Calculated properties

GeSiC2 [R3m] (under uniaxial strain of +1% in the [0001] direction) was studied in B3LYP, where its theoretical bandgap energy equals 1.78 eV. Li2MgBr4 [Cmmm] was studied in PBEsol, where its theoretical bandgap energy equals 4.52 eV. Mg4ZnSe5 [R3m] (at 3 GPa) was studied in HSE06, where its theoretical bandgap energy equals 3.21 eV. Ba3HfZr2O9 [P-3m1] (+1.12% shear strain between [0001] and [11-20]) was studied in GW (G₀W₀@r2SCAN), where its theoretical bandgap energy equals 4.89 eV.